Computed values

Q: What does LAK on r2SCAN geometries give for a Zn atom (bonded to 4 O; 2.89 Å from the defect) at an O vacancy with one H 3.4 Å away (charge -1; as H on metal; the missing O was bonded to 1 In, 1 Ga and 2 Zn; the metals nearest to the vacant site are In at 1.4 Å, In at 2.1 Å, In at 2.1 Å, Zn at 3.0 Å and Ga at 3.4 Å) in amorphous In-Ga-Zn-O (In:Ga:Zn = 4:2:3) (remark: such values missed their lab check; a learned potential made the glass; metals trap two of the electrons, and in HSE06 such forms are almost never as stable as charge +1)?
A: The quadrupole coupling C_Q of ⁶⁷Zn is 37.8 MHz.

Task: estimate the r2SCAN+rVV10 result for the band of the symmetric C-H stretch of CH3 bonded to N (2 modes per cell) at the reacting site after the step N-Hf(NH2)(NMe2)2* + NH3 → N-Hf(NH2)2(NMe2)* + HNMe2 (earlier: Hf(NMe2)4 binds at N-H and loses NMe2 as HNMe2, then NH3 replaces the grafted group's NMe2 with NH2, releasing HNMe2) on β-Si3N4(0001) with 6.0 NH2 and 6.0 NH per nm² (1.5 nm² cell) (remark: such values missed their lab check in r2SCAN+rVV10; the product may have lower forms).
Answer: harmonic wavenumber (intensity-weighted mean) 2912 cm-1, anharmonic wavenumber (Morse estimate) 2773 cm-1 and harmonic wavenumber with D in place of H 2094 cm-1

Q: What does harmonic transition-state theory on r2SCAN+rVV10//rev-vdW-DF2 give for the dissociation of adsorbed CH3C(O)2CHC(CH3)O into adsorbed CH3C(O)2CHC(CH2)O and H on Rh(100) (remark: the same calculation in rev-vdW-DF2 missed its lab check on barriers)?
A: The log10 of the forward rate constant in s⁻¹ (200 °C) is 11.9, the log10 of the forward rate constant in s⁻¹ (300 °C) is 12.0, the log10 of the forward rate constant in s⁻¹ (400 °C) is 12.0 and the log10 of the backward rate constant in s⁻¹ (300 °C, per site at unit coverages) is 6.1.

Q: What does rev-vdW-DF2 give for the band of the bend of CH bonded to two C and Pt (mixed with the C-C stretch of CH bonded to two C and Pt; the 3rd highest in wavenumber of 7 such; 2 modes per cell) at the reacting site after the step Pt(MeCp)Me3 → Pt(MeCp)Me2* + Me* on Ru(0001), with a quarter layer of O in hcp hollows (2×2) (1.0 nm² cell) (remark: such values missed their lab check in r2SCAN+rVV10; the product may have lower forms)?
A: The harmonic wavenumber (intensity-weighted mean) is 1029 cm-1.

Task: estimate the r2SCAN with half a core hole result for a hydroxyl's O at interstitial H (charge +1) in amorphous Ga-Zn oxide (Ga:Zn = 1:5) (remark: such values missed their lab check; a learned potential made the glass; some sites include a lasting rearrangement of the glass).
Answer: onset of the O K-edge absorption (where the cross-section reaches 0.25 Mb, with 1 eV broadening, calibrated to ZnO's measured peak, mean over 28 sites) 533.84 eV, onset of the O K-edge absorption (where the cross-section reaches 0.25 Mb, with 1 eV broadening, calibrated to ZnO's measured peak, lowest of 28 sites) 533.21 eV, onset of the O K-edge absorption (where the cross-section reaches 0.25 Mb, with 1 eV broadening, calibrated to ZnO's measured peak, highest of 28 sites) 534.42 eV, scatter (1σ) of the onset of the O K-edge absorption (over 28 sites) 0.29 eV, onset of the O K-edge absorption (where the cross-section reaches 0.25 Mb, with 1 eV broadening, calibrated to ZnO's measured peak, mean over the 5 sites where it's bonded to 1 Ga and 2 Zn) 534.01 eV and onset of the O K-edge absorption (where the cross-section reaches 0.25 Mb, with 1 eV broadening, calibrated to ZnO's measured peak, mean over the 19 sites where it's bonded to 3 Zn) 533.85 eV

Task: estimate the r2SCAN result for a regular Ge-Ge bond with 2 added H atoms near the GeO2/Ge(001) interface (located in Ge, interface 1 at a distance of 1.1 Å) (remark: one site in one model; this method missed its lab check).
Answer: Ge-H bond length (charge state 0) 1.526 Å, harmonic Ge-H stretch wavenumber (charge state 0) 2145 cm-1, anharmonic Ge-H stretch wavenumber (charge state 0) 2078 cm-1, harmonic Ge-D stretch wavenumber (charge state 0) 1528 cm-1 and anharmonic Ge-D stretch wavenumber (charge state 0) 1494 cm-1

Q: What does r2SCAN+rVV10 give for antipolar orthorhombic (Pbca) ZrO2 with Tm on 18.8% of the cation sites and compensating vacancies on 4.69% of the O sites (stress-free, one quasi-random Zr26Tm6O61 cell) (remark: a more distorted form of the stress-free antipolar phase is lower)?
A: The mean Bader charge of Tm is 2.20 e, the mean Bader charge of Zr is 2.68 e and the mean Bader charge of O is -1.36 e.

Q: What does rev-vdW-DF2 give for Ta(CH3)Cl2(ads) → Ta(CH3)Cl(ads) + Cl(ads) on ε-TaN(10-11) (N termination) (remark: this method puts whole depositions too far uphill)?
A: The reaction energy (each species adsorbed separately) is -0.55 eV.

Task: estimate the r2SCAN+rVV10//rev-vdW-DF2 result for Hf(CH3) on the Hf/N-terminated (100) surface of HfN (remark: the same calculation in rev-vdW-DF2 missed its lab check).
Answer: formation energy (against Hf(s), CH4(g) and H2(g)) 1.44 eV

Q: What does LAK on r2SCAN geometries give for Ce-doped MgZnO2 (Pmc2₁), 6.25% Ce_Zn, 1.3×10²¹ cm⁻³ (long-range-ordered alloy, regularly spaced neutral dopants, constrained to the pristine r2SCAN cell, no SO coupling) (remark: not checked against measurements)?
A: The Fermi level above the conduction band edge is 1.016 eV.

Q: What does DD-PBE0 on HSE06 geometries give for a Tc atom occupying a Ge lattice site in tetragonal germanium oxide (charge -1, spin 1, about D2h symmetry, nucleus: Tc with 6 O at 2.00 to 2.01 Å, part of the defect and with the most spin) (remark: transition-metal guests' couplings missed their lab check; the orbital term is left out, and may be large)?
A: The isotropic ⁹⁹Tc hyperfine coupling a is -400 MHz and the axial ⁹⁹Tc hyperfine coupling b (A∥ = a + 2b) is 71.0 MHz.

Task: estimate the DD-r2SCAN result for the Sb-Si pair (Sb_Si–Si_i) in silicon-I (spin state with total moment 0 μB for defect charge +1 and 1 μB for defect charge 0, metastable form of the defect at charge +1) (remark: it has rearranged away from the named sites; such values missed their lab check).
Answer: relaxation energy (charge +1, from the geometry of charge 0) 0.04 eV, Huang Rhys factor (charge +1, from the geometry of charge 0) 2.8, effective phonon energy (charge +1, along the +1/0 configuration coordinate) 13 meV, relaxation energy (charge 0, from the geometry of charge +1) 0.04 eV, Huang Rhys factor (charge 0, from the geometry of charge +1) 2.9 and effective phonon energy (charge 0, along the +1/0 configuration coordinate) 14 meV